Computed values

| crystal | symmetry | case | theory | result |
|---|---|---|---|---|
| La3IrIn | Cmmm | recoil-free γ-ray resonance absorption by iridium-193 | DFT-r2SCAN | ΔE_Q(Ir) -6.10 mm/s; EFG V_zz (Ir) -35.9 ×10²¹ V/m²; asymmetry parameter η of the Ir EFG tensor 0.81 |
| Ni7Au2 | P-31m | recoil-free γ-ray resonance absorption by gold-197 | DFT-r2SCAN | ΔE_Q(Au) 0.86 mm/s; EFG V_zz (Au) 8.12 ×10²¹ V/m²; asymmetry parameter η of the Au EFG tensor 0.00 |
| Na4Au2BiP | Amm2 | 197Au Mössbauer spectrum | DFT-r2SCAN | ΔE_Q(Au) -4.70 mm/s; EFG V_zz (Au) -42.5 ×10²¹ V/m²; asymmetry parameter η of the Au EFG tensor 0.51 |
| MnNiIr2 | P4/mmm | recoil-free γ-ray resonance absorption by iridium-193 | DFT-r2SCAN | ΔE_Q(Ir) 1.36 mm/s; EFG V_zz (Ir) 8.80 ×10²¹ V/m²; asymmetry parameter η of the Ir EFG tensor 0.07 |
| LaEuIr2B2N2 | P4mm | 193Ir Mössbauer spectrum | DFT-r2SCAN | ΔE_Q(Ir) 6.63 mm/s; EFG V_zz (Ir) 43.0 ×10²¹ V/m²; asymmetry parameter η of the Ir EFG tensor 0.00 |
| Y2CoIr3 | R-3m | recoil-free γ-ray resonance absorption by iridium-193 | DFT-r2SCAN | ΔE_Q(Ir) -3.94 mm/s; EFG V_zz (Ir) -23.6 ×10²¹ V/m² |
| Hf5Co2Au | I4/mcm | 197Au Mössbauer spectrum | DFT-r2SCAN | ΔE_Q(Au) 0.38 mm/s; EFG V_zz (Au) 3.63 ×10²¹ V/m²; asymmetry parameter η of the Au EFG tensor 0.00 |
| Mg8Ir2Pt | Immm | recoil-free γ-ray resonance absorption by iridium-193 | DFT-r2SCAN | ΔE_Q(Ir) 0.52 mm/s; EFG V_zz (Ir) 3.23 ×10²¹ V/m²; asymmetry parameter η of the Ir EFG tensor 0.49 |
| La2IrZn5 | Cmcm | 193Ir Mössbauer spectrum | DFT-r2SCAN | ΔE_Q(Ir) 4.53 mm/s; EFG V_zz (Ir) 29.4 ×10²¹ V/m²; asymmetry parameter η of the Ir EFG tensor 0.05 |
| Sc4RhIr2 | R-3m | recoil-free γ-ray resonance absorption by iridium-193 | DFT-r2SCAN | ΔE_Q(Ir) -0.36 mm/s; EFG V_zz (Ir) -2.37 ×10²¹ V/m²; asymmetry parameter η of the Ir EFG tensor 0.00 |
| Ba5AuZn4 | P4/mmm | 197Au Mössbauer spectrum | DFT-r2SCAN | ΔE_Q(Au) -0.73 mm/s; EFG V_zz (Au) -6.85 ×10²¹ V/m²; asymmetry parameter η of the Au EFG tensor 0.00 |
| Ba2Sr3Au2 | C2/m | recoil-free γ-ray resonance absorption by gold-197 | DFT-r2SCAN | ΔE_Q(Au) 1.06 mm/s; EFG V_zz (Au) 9.42 ×10²¹ V/m²; asymmetry parameter η of the Au EFG tensor 0.62 |